DFT results

compound, space group, system, method, remark, result
CH2OH* → CHOH* + H* on Al/Co-terminated CoAl(110), -, -, optB88-vdW//rev-vdW-DF2, the same calculation in rev-vdW-DF2 missed its lab check, E_a from the adsorbed reactant 0.20 eV
amorphous Si3N4, -, "reaction Si-N + HF → Si-F + H-N of one molecule with one Si-N bond, at one 1.78 Å bond picked for a low transition state, with the attacked Si bonded to 4 N, and the leaving N to 3 Si at angles of 116° and 125° to the bond", PBE0-D3(BJ) on r²SCAN+rVV10 geometries, "barely checked against measurements; a learned potential made the glass; probably about 0.2 eV too low, to judge by coupled cluster on molecules; the attacked bond doesn't fully break", relative TS energy ΔE_TS (w.r.t. the gas-phase reactant and guest-free glass) 0.33 eV
elementary step CCHCO* → CHC* + CO* over Ir(111) in the presence of 4.8 preadsorbed CH3C species per nm², -, cell cross-section 1.03 nm^2, RPBE//rev-vdW-DF2, not checked against measurements, "surface reaction energy ΔE, each adsorbate in its own cell -0.15 eV"
gaseous BF2(NH2)⁺, -, "doublet, cation of: aminodifluoroborane", ωB97X-D3(BJ), -, Hirshfeld charge q(B) 0.51 e; q_Hirshfeld per F atom -0.06 e; net charge on the amido ligand from Hirshfeld population analysis 0.61 e; spin population (Hirshfeld) of the boron atom 0.05; per-atom F Hirshfeld spin population 0.02; Hirshfeld spin population ρ_s(amido) 0.91
gaseous BCl2(acac)⁻, -, "doublet, anion of: (acetylacetonato)dichloroborane", ωB97X-D3(BJ), -, O–B–O angle 114 °
monoclinic ZrO2, P21/c, "point defect V_O, O site in a shell of 3 Zr, mean radius 2.09 Å, charge states +1 and 0 with net moments of 1 μB and 0 μB respectively, the 0 state being metastable", HSE06 + one-dimensional multiphonon theory, "other routes probably dominate; such values missed their lab check badly, and real capture can be far faster", "direct MPE electron capture cross section at room temperature (initial charge +1) 7e-15 cm²; direct MPE electron capture cross section at 150 K (initial charge +1) 1.2e-14 cm²; direct MPE electron capture cross section at 450 K (initial charge +1) 5.1e-15 cm²; electron trapping coefficient at room temperature via direct multiphonon emission, trap charge state +1 prior to capture 4.7e-08 cm³/s; E_σ for electron capture near 300 K, initial charge state q = +1 -0.02 eV"
"chd (1,3-cyclohexadiene) adsorbed on Ru(10-11)", -, "1.59 nm² cell, chd: 1,3-cyclohexadiene", r²SCAN+rVV10//rev-vdW-DF2, not checked against measurements; at best metastable in rev-vdW-DF2, "average E_ads at 0.6 adsorbates/nm², negative for exothermic adsorption -3.22 eV; average E_ads at 2.5 adsorbates/nm², negative for exothermic adsorption -3.07 eV"
PtSi, Pnma, "free-standing [010] NW (diameter 0.86 nm), 14 atoms/cell, cell formula Pt7Si7", r²SCAN, partly reconstructed from the ideal cut, Fermi-level DOS per atom 0.391 states/(eV atom)
first transition state in the aqueous cleavage of the Hf-O bond of Hf(OH)3-OHf(OH)3 (a cluster model of HfO2) by NH2OH (by its O), -, "3 further explicit waters, etchant at 1 mol/L, a path on which the metal first binds the new group; at this point: Hf-O forms and H transfer", B3LYP-D4/C-PCM, -, Hf–O distance to the leaving group 2.003 Å; unsigned wavenumber of the imaginary mode 93 cm-1; Hf···O distance for the bond being formed 3.179 Å; angle between the incoming and leaving groups at the reaction center 73 °
a free-standing (111) film of 5 cation layers cut from monoclinic (P21/c) Hf0.5Zr0.5O2, -, "Hf and Zr in alternate planes, with 1 × (O replaced by 2 Cl) on each face per 49 Å² cell", r²SCAN+rVV10, not checked against measurements, "surface excess stress parallel to the cell edge of length 7.29 Å (positive values indicate tension) 3.50 N/m; τ_⊥ (surface stress normal to the 7.29 Å cell edge, tension positive) 1.89 N/m; surface shear stress magnitude along the 7.29 Å cell vector 1.29 N/m"
an isolated pair of neutral Tc and Pt atoms, -, "lowest electronic state found, spin-unrestricted", scalar-relativistic r²SCAN, -, twice the total spin projection (2S_z) at 0.4 Å 3; twice the total spin projection (2S_z) at 0.45 Å 3; twice the total spin projection (2S_z) at 0.5 Å 3; twice the total spin projection (2S_z) at 0.6 Å 3; twice the total spin projection (2S_z) at 0.7 Å 5; twice the total spin projection (2S_z) at 0.8 Å 5
an isolated pair of neutral Kr and Lu atoms, -, "lowest electronic state found, head-on collision, by centre-of-mass energy", scalar-relativistic PBE0, not checked against measurements, minimum interatomic separation R_min in a collision at 1000 eV 0.678 Å; minimum interatomic separation R_min in a collision at 3000 eV 0.501 Å